Calculations on Ag₂HgHfSTe₃ (Cm) with DFT-PBEsol yield a lowest optical phonon at the zone centre (negative if imaginary) of 21.69 cm⁻¹.
With DFT-PBEsol, we obtain for orthorhombic LaGaO3 (Pnma) a static dielectric constant of 27.0. As measured, it has a static permittivity of 25 (distorted perovskite).